Pb₂O₃ (R3̄, No. 148), Ge_Pb (6-fold site), substituted fraction x = 1/16 | GGA-PBEsol | lattice constant a: 5.676 Å | lattice constant c: 17.74 Å | mean distance from the doped site to its 6 nearest neighbours: 1.937 Å | change in volume per atom: -1.369 %
Hf₂ZrTiN₄ (R3̄m, No. 166) | r²SCAN | lattice constant a: 3.169 Å | lattice constant c: 30.99 Å | density: 10.20 g/cm³ | mean distance to the nearest neighbour: 2.226 Å | shortest distance between two atoms: 2.195 Å
Hf₄C₂AsS (P6̄m2, No. 187), Bi_As, substituted fraction x = 1/4 | r²SCAN | lattice constant a: 3.403 Å | lattice constant c: 12.44 Å | mean distance from the doped site to its 6 nearest neighbours: 2.869 Å | change in volume per atom: 1.746 %
Ca₃MnN₃ (Cmcm, No. 63), C_N (5-fold site), substituted fraction x = 1/12 | HSE | lattice constant a: 8.380 Å | lattice constant b: 10.24 Å | lattice constant c: 5.008 Å | mean distance from the doped site to its nearest neighbour: 1.689 Å | change in volume per atom: 0.709 %